Task: estimate the PET-OMat-S (machine-learned potential) result for As$_2$CuNiSr (space group I$\bar{4}$m2).
Answer: energy of formation -0.58 eV per atom

Q: What does PBE give for Hg substituting for Al (site 1 of 3) in InAlN2 (space group P3m1) (1 in 9) (remark: doubtful)?
A: The net spin moment of the cell is 0.500 μB and the largest spin moment on one atom is 0.045 μB.

Q: What does r²SCAN give for a (010) slab of monoclinic HNaO (5.1 Å film)?
A: The ionization potential is 4.45 eV.

Q: What does PBEsol0 give for defect chalcopyrite CdGa2Te4 (space group I-4)?
A: The calculated band gap is 2.31 eV.

Q: What does HSEsol give for a (11$\bar{2}$0) slab of AsIn$_2$Sb (space group P3m1) (4.5 Å film)?
A: The ionization potential is 5.61 eV.

Task: estimate the PBE+U result for the (010) surface of LiCoF4 (space group P21/c) (7.2 Å film) (remark: not the ground state; doubtful).
Answer: electron affinity 6.83 eV

Task: estimate the SCAN result for the (10-10) surface of HfZr2S6 (space group P-3m1) (8.1 Å film).
Answer: ionization potential 6.77 eV

Task: estimate the WC result for a (010) slab of O$_3$ScY (space group P2$_1$/m) (7.5 Å film).
Answer: electron affinity 1.48 eV

Task: estimate the PBE+D3(BJ) result for the point defect Bi$_\text{Sn}$ in Hf$_2$SnTe$_6$ (space group P$\bar{3}$m1) (1 in 4).
Answer: density of states within about 0.4 eV of the Fermi level 0.389 states/eV per atom

Task: estimate the LDA result for Cd$_2$SeTe (space group P3m1) (remark: doubtful: it includes the strain energy of another functional's geometry).
Answer: energy of formation -0.40 eV per atom

Task: estimate the LDA result for the point defect Li$_\text{Co}^{0}$ in CoLiN$_2$Sr$_2$ (space group P4$_2$/mnm) (24-atom cell).
Answer: net spin moment of the cell 6 μB and largest spin moment on one atom 1.467 μB

Task: estimate the LDA result for Cl substituting for Se (site 4 of 6) in Hf4SSe6Te (space group Pm) (1 in 12) (remark: doubtful: it includes the strain energy of another functional's geometry).
Answer: substitution energy -0.97 eV

Task: estimate the PBEsol result for a (110) slab of AlTi (space group Pmmm) (4.7 Å film).
Answer: density of states within about 0.2 eV of the Fermi level 1.322 states/eV per atom

Q: What does LDA give for the (11-20) surface of TiMoC (space group P3m1) (4.5 Å film)?
A: The density of states within about 0.2 eV of the Fermi level is 0.870 states/eV per atom.

Q: What does r²SCAN give for a (110) slab of L10 NiZn (9.6 Å film) (remark: doubtful: it includes the strain energy of another functional's geometry)?
A: The surface energy is 1.87 J/m².

Task: estimate the PBEsol result for the (010) surface of NbW (space group Cmme) (6.9 Å film).
Answer: density of states within about 0.2 eV of the Fermi level 0.990 states/eV per atom

Q: What does SevenNet-l3i5 (machine-learned potential) give for the point defect V$_\text{Zr}^{0}$ in HfO$_4$Zr (space group Pc) (24-atom cell, from the pure elements)?
A: The defect formation energy is 15.60 eV.

Q: What does PBEsol give for the (110) surface of chalcopyrite MgSiAs2 (space group I-42d) (10.5 Å film)?
A: The electron affinity is 4.31 eV.

Task: estimate the HSE06@PBE result for a 2D slab of SeTeW (space group P6$_3$mc) (2 layers).
Answer: calculated band gap 1.28 eV

Q: What does PBE give for a (11$\bar{2}$0)-oriented film of CTa (about 8 Å thick, with V for the outermost Ta)?
A: The mean distance to the nearest neighbour is 2.099 Å, the height between the outermost atoms is 5.535 Å and the distance from a replaced site to the nearest atom of the rest of the film is 1.942 Å.

Task: estimate the r²SCAN result for Co$_7$Mo$_3$Ti$_3$ (space group R3m).
Answer: energy of formation -0.04 eV per atom

Q: What does r²SCAN give for the point defect Ta$_\text{Hf}$ in HfO$_3$Sr (space group Pnma) (12.5% Ta)?
A: The lattice constant a is 5.775 Å, the lattice constant b is 8.163 Å, the lattice constant c is 5.760 Å, the mean distance from the doped site to its 6 nearest neighbours is 2.030 Å and the change in volume per atom is -0.548 %.

Q: What does r²SCAN give for bcc In (remark: doubtful)?
A: The density of states within about 0.4 eV of the Fermi level is 0.505 states/eV per atom.

Q: What does PBE give for a 2D slab of PtSe$_6$SnTi (space group Cm) (3 layers)?
A: The electron affinity is 4.89 eV.